La2RuZn3 (R-3m) was studied in PBEsol (remark: without LO-TO splitting), where its highest optical phonon frequency at Γ equals 202 cm⁻¹.